Calculated properties

Compound  Symmetry  System  Functional  Remark  Result
α-Al₂O₃  R3̄c, #167  substitutional gallium impurity at the aluminum site neighboring a substitutional yttrium impurity at the aluminum site (GaAl–YAl), lowest-energy structure taken separately for each charge  DFT-HSE06  not checked against measurements  charge-state +1 relaxation volume, Fermi level pinned to the valence band edge 17.0 Å³; trace of the relaxation volume tensor for q = +1, E_F at the CBM 25.2 Å³
rhombohedral perovskite LaAlO₃  -  substitutional manganese impurity at the aluminum site (MnAl), lowest-energy structure taken separately for each charge  DFT-r2SCAN  rough, as the host's stress is far from linear; not checked against measurements  Ω_rel at q = 0 6.2 Å³
ordered Hf₀.₅Zr₀.₅O₂  Pc, #7  substitutional gallium impurity at the hafnium site neighboring a substitutional titanium impurity at the hafnium site (GaHf–TiHf), ordered alloy, lowest-energy configuration for each charge state  DFT-HSE06  the pair may not be bound; not checked against measurements  charge-state -2 relaxation volume, Fermi level pinned to the valence band edge 0.5 Å³; trace of the relaxation volume tensor for q = -2, E_F at the CBM -3.0 Å³
AlN  -  substitutional boron impurity at the aluminum site neighboring a substitutional calcium impurity at the aluminum site (BAl–CaAl), lowest-energy structure taken separately for each charge  DFT-r2SCAN  not checked against measurements  charge-state +1 relaxation volume, Fermi level pinned to the valence band edge 8.2 Å³; trace of the relaxation volume tensor for q = +1, E_F at the CBM 15.0 Å³; gradient of formation energy against tensile biaxial strain, (001) plane, charge +1, p-type limit (E_F at VBM) -121 meV/%; strain derivative of the defect formation energy for uniaxial stress along [100] (tensile strain positive), charge state +1, E_F at the VBM, minimum over defect orientations -85 meV/%; max. dE_f/dε over orientations (uniaxial stress ∥ [100], tensile ε > 0, q = +1, E_F = E_VBM) 39 meV/%
cubic Al₂La  Fd3̄m, #227  oxygen interstitial neighboring a missing lanthanum atom (Oᵢ–V_La)  DFT-r2SCAN  -  defect relaxation volume (192-site supercell) -0.4 Å³; d_min(defect–Al) 1.83 Å; d(O–vac) 2.12 Å; net atomic charge of the O defect atom from Bader analysis -1.70 e
4H-SiC  P6₃mc, #186  substitutional scandium impurity at the silicon site neighboring antisite silicon on the carbon sublattice (ScSi–SiC), lowest-energy structure taken separately for each charge  DFT-r2SCAN  not checked against measurements  charge-state +1 relaxation volume, Fermi level pinned to the valence band edge 18.1 Å³; trace of the relaxation volume tensor for q = +1, E_F at the CBM 18.5 Å³; gradient of formation energy against tensile biaxial strain, (001) plane, charge +1, p-type limit (E_F at VBM) -434 meV/%; strain derivative of the defect formation energy for uniaxial stress along [100] (tensile strain positive), charge state +1, E_F at the VBM, minimum over defect orientations -292 meV/%; max. dE_f/dε over orientations (uniaxial stress ∥ [100], tensile ε > 0, q = +1, E_F = E_VBM) -40 meV/%
BN  F-43m  interstitial Si, in the lowest form on its migration path  DFT-r2SCAN  not checked against measurements  Ω_rel at q = 0 18.1 Å³
CdTe  -  substitutional titanium impurity at the cadmium site (TiCd), lowest-energy structure taken separately for each charge  DFT-r2SCAN  not checked against measurements  Ω_rel at q = 0 -2.6 Å³; strain derivative of the formation energy in charge state 0 under tensile biaxial strain in the (001) plane 4 meV/%; strain coefficient of the formation energy for uniaxial stress along [110], tension positive, charge state q = 0 2 meV/%
GaN  -  substitutional beryllium impurity at the gallium site neighboring a missing gallium atom (BeGa–VGa), lowest-energy structure taken separately for each charge  DFT-r2SCAN  the pair may not be bound; not checked against measurements  charge-state -3 relaxation volume, Fermi level pinned to the valence band edge -3.0 Å³; trace of the relaxation volume tensor for q = -3, E_F at the CBM -20.2 Å³; gradient of formation energy against tensile biaxial strain, (001) plane, charge -3, p-type limit (E_F at VBM) 130 meV/%; strain derivative of the defect formation energy for uniaxial stress along [100] (tensile strain positive), charge state -3, E_F at the VBM, minimum over defect orientations 34 meV/%; max. dE_f/dε over orientations (uniaxial stress ∥ [100], tensile ε > 0, q = -3, E_F = E_VBM) 57 meV/%
sphalerite (ZnS)  -  substitutional scandium impurity at the zinc site (ScZn), lowest-energy structure taken separately for each charge  DD-r²SCAN  not checked against measurements  Ω_rel at q = 0 12.2 Å³; biaxial strain coefficient of the defect formation energy ((001) plane, tensile positive), lowest value over all orientations, charge state 0 -58 meV/%; max. slope of formation energy vs. (001) biaxial tensile strain across orientational variants of the defect, charge 0 -31 meV/%; strain derivative of the defect formation energy for uniaxial stress along [110] (tensile strain positive), charge state 0, minimum over defect orientations -30 meV/%; rate of change of the formation energy with uniaxial-stress tensile strain along [110], q = 0, highest value over orientations -16 meV/%
GaSb  -  missing gallium atom (VGa), lowest-energy structure taken separately for each charge  DFT-r2SCAN  not checked against measurements  charge-state -2 relaxation volume, Fermi level pinned to the valence band edge -22.1 Å³; trace of the relaxation volume tensor for q = -2, E_F at the CBM -67.3 Å³; gradient of formation energy against tensile biaxial strain, (001) plane, charge -2, p-type limit (E_F at VBM) 85 meV/%; strain derivative of the defect formation energy for uniaxial stress along [110] (tensile strain positive), charge state -2, E_F at the VBM, minimum over defect orientations 18 meV/%; max. dE_f/dε over orientations (uniaxial stress ∥ [110], tensile ε > 0, q = -2, E_F = E_VBM) 64 meV/%
monoclinic HfO2  P21/c  Sc on Hf's site next to interstitial Cu, in its lowest form at each charge  DD-r²SCAN  not checked against measurements  charge-state +1 relaxation volume, Fermi level pinned to the valence band edge 5.6 Å³; trace of the relaxation volume tensor for q = +1, E_F at the CBM 6.8 Å³
InP  -  substitutional beryllium impurity at the indium site neighboring a missing phosphorus atom (BeIn–VP), lowest-energy structure taken separately for each charge  DFT-r2SCAN  -  charge-state +2 relaxation volume, Fermi level pinned to the valence band edge 3.7 Å³; trace of the relaxation volume tensor for q = +2, E_F at the CBM 31.1 Å³; gradient of formation energy against tensile biaxial strain, (001) plane, charge +2, p-type limit (E_F at VBM) -14 meV/%; strain derivative of the defect formation energy for uniaxial stress along [110] (tensile strain positive), charge state +2, E_F at the VBM, minimum over defect orientations -20 meV/%; max. dE_f/dε over orientations (uniaxial stress ∥ [110], tensile ε > 0, q = +2, E_F = E_VBM) 6 meV/%
cubic diamond (C)  -  substitutional platinum impurity (PtC), lowest-energy structure taken separately for each charge  DD-r²SCAN  the spin is unsure  Ω_rel at q = 0 14.4 Å³; biaxial strain coefficient of the defect formation energy ((001) plane, tensile positive), lowest value over all orientations, charge state 0 -906 meV/%; max. slope of formation energy vs. (001) biaxial tensile strain across orientational variants of the defect, charge 0 -675 meV/%; strain derivative of the defect formation energy for uniaxial stress along [110] (tensile strain positive), charge state 0, minimum over defect orientations -628 meV/%; rate of change of the formation energy with uniaxial-stress tensile strain along [110], q = 0, highest value over orientations -268 meV/%
alpha-quartz SiO₂  -  substitutional hafnium impurity at the silicon site neighboring a substitutional sulfur impurity at the oxygen site (HfSi–SO), lowest-energy structure taken separately for each charge  DD-r²SCAN  not checked against measurements  Ω_rel at q = 0 43.1 Å³; strain derivative of the formation energy in charge state 0 under tensile biaxial strain in the (001) plane -184 meV/%; strain derivative of the defect formation energy for uniaxial stress along [100] (tensile strain positive), charge state 0, minimum over defect orientations -125 meV/%; rate of change of the formation energy with uniaxial-stress tensile strain along [100], q = 0, highest value over orientations 7 meV/%
MgO  -  substitutional scandium impurity at the magnesium site neighboring a substitutional scandium impurity at the magnesium site (ScMg–ScMg), lowest-energy structure taken separately for each charge  DFT-HSE06  not checked against measurements  charge-state +1 relaxation volume, Fermi level pinned to the valence band edge 9.5 Å³; trace of the relaxation volume tensor for q = +1, E_F at the CBM 19.9 Å³
ZnSe  -  selenium divacancy (VSe–VSe), lowest-energy structure taken separately for each charge  DD-r²SCAN  not checked against measurements  Ω_rel at q = 0 -22.4 Å³; biaxial strain coefficient of the defect formation energy ((001) plane, tensile positive), lowest value over all orientations, charge state 0 61 meV/%; max. slope of formation energy vs. (001) biaxial tensile strain across orientational variants of the defect, charge 0 109 meV/%; strain derivative of the defect formation energy for uniaxial stress along [110] (tensile strain positive), charge state 0, minimum over defect orientations 18 meV/%; rate of change of the formation energy with uniaxial-stress tensile strain along [110], q = 0, highest value over orientations 81 meV/%
GaAs  -  substitutional copper impurity at the gallium site neighboring a substitutional silicon impurity at the arsenic site (CuGa–SiAs), lowest-energy structure taken separately for each charge  DFT-r2SCAN  -  charge-state -1 relaxation volume, Fermi level pinned to the valence band edge -7.6 Å³; trace of the relaxation volume tensor for q = -1, E_F at the CBM -25.3 Å³; gradient of formation energy against tensile biaxial strain, (001) plane, charge -1, p-type limit (E_F at VBM) 39 meV/%; strain derivative of the defect formation energy for uniaxial stress along [110] (tensile strain positive), charge state -1, E_F at the VBM, minimum over defect orientations -25 meV/%; max. dE_f/dε over orientations (uniaxial stress ∥ [110], tensile ε > 0, q = -1, E_F = E_VBM) 64 meV/%
AlAs  -  substitutional manganese impurity at the aluminum site (MnAl), lowest-energy structure taken separately for each charge  DFT-HSE06  not checked against measurements  charge-state -1 relaxation volume, Fermi level pinned to the valence band edge 5.8 Å³; trace of the relaxation volume tensor for q = -1, E_F at the CBM 9.2 Å³; gradient of formation energy against tensile biaxial strain, (001) plane, charge -1, p-type limit (E_F at VBM) -29 meV/%; formation energy change per unit tensile strain under [110] uniaxial stress, q = -1, E_F at the valence band maximum -14 meV/%
monoclinic ZrO₂  P2₁/c, #14  substitutional chlorine impurity at the oxygen site neighboring a substitutional strontium impurity at the zirconium site (ClO–SrZr), lowest-energy structure taken separately for each charge  DD-r²SCAN  not checked against measurements  charge-state -2 relaxation volume, Fermi level pinned to the valence band edge 18.6 Å³; trace of the relaxation volume tensor for q = -2, E_F at the CBM 18.0 Å³
tetragonal ZrSiO₄  I4₁/amd, #141  beryllium interstitial (Beᵢ), most stable configuration on the diffusion path  DFT-r2SCAN  not checked against measurements  charge-state +2 relaxation volume, Fermi level pinned to the valence band edge 4.0 Å³; trace of the relaxation volume tensor for q = +2, E_F at the CBM 12.8 Å³
ZnO  -  substitutional indium impurity at the zinc site neighboring a missing zinc atom (InZn–VZn), lowest-energy structure taken separately for each charge  DFT-HSE06  not checked against measurements  charge-state +1 relaxation volume, Fermi level pinned to the valence band edge 11.3 Å³; trace of the relaxation volume tensor for q = +1, E_F at the CBM 13.9 Å³; gradient of formation energy against tensile biaxial strain, (001) plane, charge +1, p-type limit (E_F at VBM) -166 meV/%; strain derivative of the defect formation energy for uniaxial stress along [100] (tensile strain positive), charge state +1, E_F at the VBM, minimum over defect orientations -49 meV/%; max. dE_f/dε over orientations (uniaxial stress ∥ [100], tensile ε > 0, q = +1, E_F = E_VBM) -46 meV/%